Computed values

clean RuAl(110), surface Ru atom (bonded to 6 Al and 4 Ru, and to Al of the adsorbate; level with the adsorbate-free surface's top heavy atom) beside reacted AlCl3 (split into AlCl2 (on Ru) and Cl (on Al and Ru)), coverage 1.00 per nm² by r2SCAN ΔSCF on r2SCAN+rVV10 geometries (remark: its lab check passed, but had no case like this; other products may be lower) -> EB(Ru 3d5/2) − EB(substrate Ru 3d5/2) 0.06 eV, Ru 3d5/2 CLS in the initial-state approximation, relative to the substrate peak 0.09 eV, final-state (screening) contribution to the Ru 3d5/2 binding energy shift from the substrate line -0.03 eV